DFT results

Formula & Case & Method & Remark & Result \\
\hline
anatase-phase TiO$_{2}$ with 4 Sc substituted for Ti and 2 O atoms removed in a cell of 8 formula units & lowest arrangement found, stress-free, space group C2/m & r2SCAN+rVV10 & not checked against measurements; the anatase cell is partly reconstructed & avg. bond distance for Sc 2.112 Å; d$_{min}$ of Sc bonds 2.044 Å; effective coordination number of Sc 5.9; largest deviation of Sc from its ideal lattice site 1.00 Å; avg. bond distance for Ti 1.841 Å; d$_{min}$ of Ti bonds 1.794 Å \\
perovskite CaTiO$_{3}$ supercell of 8 formula units with 1 Ti replaced by Sc and another 1 by Ta & lowest arrangement found, stress-free, space group P1 & r2SCAN+rVV10 & not checked against measurements & avg. bond distance for Sc 2.063 Å; d$_{min}$ of Sc bonds 2.056 Å; effective coordination number of Sc 6; largest deviation of Sc from its ideal lattice site 0.01 Å; largest deviation of O from its ideal lattice site 0.57 Å \\